Al1 N3 Sc1 Y1 (Imm2, orthorhombic), +3.6% biaxial strain in the (001) plane / r2SCAN / maximum distance from Sc to its first-shell neighbors 2.421 Å / out-of-plane strain normal to (001) -1.413 %
La1 O6 Sc2 Y1 (Cm, monoclinic), +1% biaxial strain in the (001) plane / LDA / maximum distance from Sc to its first-shell neighbors 2.239 Å / out-of-plane strain normal to (001) -1.231 %
Ge2 Mg1 Sc1 (Amm2, orthorhombic), -1.6% biaxial strain in the (001) plane / PBEsol / maximum distance from Sc to its first-shell neighbors 2.998 Å / out-of-plane strain normal to (001) 0.767 %
Sc3Ga2AlN6 (Cm), +0.8% biaxial strain in the (100) plane / PBE / maximum distance from Sc to its first-shell neighbors 2.138 Å / out-of-plane strain normal to (100) -0.582 %
Ga1 N3 Sc1 Y1 (Imm2, orthorhombic), at 10 GPa / PBEsol / maximum distance from Sc to its first-shell neighbors 2.295 Å / relative change in volume ΔV/V0 -4.668 %
In1 N5 Sc4 (C2/m, monoclinic), -2% uniaxial strain along [100] / PBEsol / maximum distance from Sc to its first-shell neighbors 2.269 Å / average transverse strain 0.424 %
Sc1 Si4 Zr3 (Imm2, orthorhombic), +3% biaxial strain in the (001) plane / PBE / maximum distance from Sc to its first-shell neighbors 2.948 Å / out-of-plane strain normal to (001) -1.254 %
scandium orthotantalate (Cmc21, orthorhombic), -1.2% uniaxial strain along [100] / r2SCAN / maximum distance from Sc to its first-shell neighbors 2.505 Å / average transverse strain 0.537 %
In1 N6 Sc2 Y3 (P2/m, monoclinic), +0.75% uniaxial strain along [100] / PBEsol / maximum distance from Sc to its first-shell neighbors 2.378 Å / average transverse strain -0.162 %
Y2Sc3N5 (C2/m), -1.5% biaxial strain in the (001) plane / PBE / maximum distance from Sc to its first-shell neighbors 2.363 Å / out-of-plane strain normal to (001) 0.805 %
In1 N8 Sc6 Y1 (Pmm2, orthorhombic), +0.75% biaxial strain in the (001) plane / PBE / maximum distance from Sc to its first-shell neighbors 2.348 Å / out-of-plane strain normal to (001) -0.360 %
O7 Sc1 Ti2 Y1 (C2, monoclinic), +2% uniaxial strain along [100] / PBEsol / maximum distance from Sc to its first-shell neighbors 2.188 Å / average transverse strain -0.922 %